Calculated properties

According to transition-state theory on HSE06-D3(BJ)//r2SCAN+rVV10 with a CCSD(T) cluster correction, the etch step (*O)SiF3 + HF(g) + H2O(g) → *OH + H2O(g) + SiF4(g) (HF breaking the last Si-O back bond, with H2O as the proton's relay; once the site has reacted with 2 HF) on amorphous SiO₂ with 1.4 × 10¹⁴ free OH groups/cm² (at the Si that starts bonded to F at 1.56, F at 1.57, F at 1.58 and O at 1.59 Å, whose 1.59 Å bond breaks, 1.45 nm² cell) (remark: r2SCAN+rVV10 missed its lab check on barriers; one patch of a glass that a learned potential made; one site of one small amorphous model; the products lie above the transition state; the surface is metastable, as it has a lower form) has a log10 of the forward rate constant (s⁻¹) at 25 °C, starting from the adsorbed reactant of 1.9, a log10 of the forward rate constant (s⁻¹) at 250 °C, starting from the adsorbed reactant of 5.8 and a log10 of the forward rate constant (s⁻¹) at 600 °C, starting from the adsorbed reactant of 7.8. At the transition-state theory on rev-vdW-DF2//r2SCAN+rVV10 level, the reaction O-H* + O-AlMe(OiPr)* → (O)2Al(OiPr)* + CH4 (later ligand exchange; following O-H* + AlMe2(OiPr) → O-AlMe(OiPr)* + CH4; the grafted Al is bonded to one O and one OH of the surface) on OH- and H-passivated Si(100)-2×1 with one of each per dimer, lined up on opposite sides of the dimer row (1.18 nm² cell) (remark: r2SCAN+rVV10 missed its lab check on barriers) shows a log10 of the barrier-crossing rate constant (k in s⁻¹) at 100 °C of 3.5, a log10 of the barrier-crossing rate constant (k in s⁻¹) at 200 °C of 5.4, a log10 of the barrier-crossing rate constant (k in s⁻¹) at 300 °C of 6.7 and a log10 of the barrier-crossing rate constant (k in s⁻¹) at 400 °C of 7.6. According to transition-state theory on HSE06-D3(BJ)//r2SCAN+rVV10, the etch step (*N)2(*NH)Ti(NH2) + HCl(g) → (*N)2(*NH)TiCl + NH3(g) (HCl replacing NH2; Ti in place of the reacting Si atom) on β-phase Si₃N₄ (0001) surface functionalized with NH₂ at 6.0 groups/nm² and NH at 6.0 groups/nm² (1.50 nm² cell) (remark: r2SCAN+rVV10 missed its lab check on barriers; a higher saddle may lie on the way; the saddle covers only a later part of the step) has a log10 rate constant for passage from the start of the path through the transition state (s⁻¹, T = 25 °C) of 11.3 and a log10 rate constant for passage from the start of the path through the transition state (s⁻¹, T = 250 °C) of 12.1. According to transition-state theory on HSE06-D3(BJ)//r2SCAN+rVV10, the reaction Ge-H* + Zr(NMe2)4 → Ge-Zr(NMe2)3* + HNMe2 (ligand exchange on a hydrogen-ended surface) on Ge(100)-2×1 with both atoms of every dimer capped by a single H (1.28 nm² cell) (remark: not checked against measurements) has a base-10 logarithm of the rate constant (s⁻¹) at 100 °C, with the adsorbed state as the initial state of 8.7, a base-10 logarithm of the rate constant (s⁻¹) at 200 °C, with the adsorbed state as the initial state of 9.5, a base-10 logarithm of the rate constant (s⁻¹) at 300 °C, with the adsorbed state as the initial state of 10.1 and a base-10 logarithm of the rate constant (s⁻¹) at 400 °C, with the adsorbed state as the initial state of 10.4.